DFT results

r2SCAN with HSE06 band edges run on SrGeTeO6 (P312), Sb on Te's site (remark: further charges may be stable) finished: no. of unpaired electrons for defect charge 0 = 1, no. of unpaired electrons for defect charge -1 = 0.00
r2SCAN+rVV10 with HSE06 band edges run on Bi2BaO4 (C2/m), Ba_Bi defect, 4i position, fractional coordinates 0.1, 0, 0.81 (remark: further charges may be stable) finished: no. of unpaired electrons for defect charge +3 = 0.00, no. of unpaired electrons for defect charge 0 = 1, no. of unpaired electrons for defect charge -1 = 0.00
r2SCAN with HSE06 band edges run on La2Zr2O7 (C2/m), F on O's site, site 2c at 0 0 0.5 (remark: further charges may be stable) finished: no. of unpaired electrons for defect charge +1 = 0.00, no. of unpaired electrons for defect charge 0 = 1, no. of unpaired electrons for defect charge -1 = 0.00
r2SCAN with HSE06 band edges run on Ca2Se3O8 (P-1), v_Ca defect, 2i position, fractional coordinates 0.26, 0.54, 0.65 (remark: further charges may be stable) finished: no. of unpaired electrons for defect charge +2 = 0.00, no. of unpaired electrons for defect charge 0 = 0.00, no. of unpaired electrons for defect charge -1 = 1, no. of unpaired electrons for defect charge -2 = 0.00
r2SCAN with HSE06 band edges run on In2Cu2SeS3 (C2), v_In defect (remark: further charges may be stable) finished: no. of unpaired electrons for defect charge 0 = 1, no. of unpaired electrons for defect charge -1 = 0.00, no. of unpaired electrons for defect charge -3 = 0.00
r2SCAN with HSE06 band edges run on Ca4Al6O13 (I-43m), interstitial Al finished: no. of unpaired electrons for defect charge +3 = 0.00, no. of unpaired electrons for defect charge +2 = 1, no. of unpaired electrons for defect charge +1 = 0.00
r2SCAN with HSE06 band edges run on InScF4 (C2/c), v_F defect, Wyck. 8f, x/a = 0.11, y/b = 0.1, z/c = 0.94 (remark: further charges may be stable) finished: no. of unpaired electrons for defect charge +1 = 0.00, no. of unpaired electrons for defect charge 0 = 1, no. of unpaired electrons for defect charge -1 = 0.00
r2SCAN+rVV10 with HSE06 band edges run on GaInCu2Te2Se2 (C2), v_In defect finished: no. of unpaired electrons for defect charge -2 = 1, no. of unpaired electrons for defect charge -3 = 0.00